crystal & case & functional & remark & min. d(Cl–La), adsorbate Cl to surface La [Å] \\
\hline
atomic Cl adsorbed on fluorinated hexagonal La2O3(0001), with 15.0 F per nm² & areal density of adsorbates: 0.83 nm⁻² & r2SCAN+rVV10 & one of several forms of this termination; the surface is metastable, as it has a lower form & 2.91 \\